DFT results

CuLa2LiO2S2 in P-4m2
functional: PBEsol+U
hole mass (harmonic mean over directions): 0.663 m_e

BaHfO8Sb2 in P-3m1
functional: HSE06
remark: doubtful
hole mass (harmonic mean over directions): 2.619 m_e

Br4CuIn in C2/m
functional: r2SCAN+D3(BJ)
remark: doubtful
hole mass (harmonic mean over directions): 2.252 m_e

Al3GaP2Sb2 in Amm2
functional: PBEsol
hole mass (harmonic mean over directions): 0.204 m_e
shear modulus (Hill average): 36.50 GPa
Young's modulus (Hill average): 92.61 GPa
Poisson's ratio (Hill average): 0.269
Vickers hardness (empirical estimate): 5.511 GPa

Ba6O8Sn in Fm-3m
functional: TASK
remark: doubtful
hole mass (harmonic mean over directions): 1.161 m_e

BrCl2Li2Rb in Immm, -0.8% uniaxial strain parallel to [010]
functional: LDA
remark: doubtful
hole mass (harmonic mean over directions): 0.995 m_e

Pb2S2SnTe in P-3m1
functional: TPSS
remark: doubtful: the gap is so narrow that the bands may be inverted
hole mass (harmonic mean over directions): 0.096 m_e

post-aragonite calcium carbonate
functional: r2SCAN+rVV10
hole mass (harmonic mean over directions): 1.426 m_e

HfO6Si2 in C222, at 5 GPa
functional: PBEsol
remark: doubtful
hole mass (harmonic mean over directions): 1.784 m_e

CsNaO4Zn3 in Cm
functional: r2SCAN
hole mass (harmonic mean over directions): 1.363 m_e

Ag2O4SiZn in Pc, +1.6% equibiaxial strain in (001), other strain components zero
functional: PBEsol
remark: doubtful
hole mass (harmonic mean over directions): 3.374 m_e

C2H7NS in Cc
functional: rVV10
hole mass (harmonic mean over directions): 1.330 m_e

lithium orthophosphate in Pnma
functional: r2SCAN
remark: doubtful
hole mass (harmonic mean over directions): 4.016 m_e

GaN2Y in P-3m1
functional: r2SCAN+D3(BJ)
hole mass (harmonic mean over directions): 0.798 m_e

KRbLa2O4 in P-6m2
functional: PBEsol
hole mass (harmonic mean over directions): 1.641 m_e
shear modulus (Hill average): 33.32 GPa
Young's modulus (Hill average): 86.41 GPa
elastic constant C11: 160.4 GPa
elastic constant C12: 59.65 GPa

C6H6N2O2Te in P-1, at 0.5 GPa
functional: r2SCAN+D3(BJ)
hole mass (harmonic mean over directions): 1.985 m_e

LiInO2 in R-3m
functional: PBEsol
remark: doubtful
hole mass (harmonic mean over directions): 1.774 m_e

S4SiSr2 in P21/m
functional: MS-B86bl
remark: doubtful
hole mass (harmonic mean over directions): 1.139 m_e

Pb3SnTe4 in C2/m, +1% isotropic strain within the (001) plane
functional: MS2
remark: doubtful
hole mass (harmonic mean over directions): 0.095 m_e

Ca2O4Zr in I4/mmm
functional: MGGAC
hole mass (harmonic mean over directions): 1.445 m_e

magnesium ditantalate in P42/mnm, [110] axis strained by +3%, remaining dimensions unchanged
functional: PBEsol
hole mass (harmonic mean over directions): 2.172 m_e
energy relative to the unstrained cell: 11.68 meV/atom
uniaxial stress, positive in tension: 10.54 GPa

O6PbSn2Sr in I-42m, +3% isotropic strain within the (100) plane
functional: MN15-L
hole mass (harmonic mean over directions): 1.144 m_e
median energy of the optical transitions: 7.865 eV

oxovanadium(V) phosphate in P4/nmm
functional: LDA
remark: doubtful: it relaxed to a cell whose proportions differ from the given one's by over 8%
hole mass (harmonic mean over directions): 1.716 m_e

wurtzite LiBr in P63mc
functional: WC
hole mass (harmonic mean over directions): 1.051 m_e